Simulation summary

Q: What does r²SCAN give for a C_{Be} center in wurtzite BeO (relaxed off-site C, interstitial–vacancy-like configuration, defect charge -2)?
A: The d(C–O) for the nearest O atom among the neighbours of C and of its original site is 1.28 Å, the k_stretch(C–O) for the O closest to C among those adjacent to it or to its initial site is 56.0 eV/Å², the C–Be distance for the 2 nearest Be atoms among the neighbors of C and of its initial site is 1.67 Å, the longitudinal force constant between C and each of the 2 nearest Be atoms neighboring it or its starting site is 14.9 eV/Å², the C–O distance for the 2nd nearest O atom among the neighbors of C and of its initial site is 2.60 Å and the C–O bond-stretching force constant k (2nd closest O among the neighbours of C and of its original site) is -0.4 eV/Å².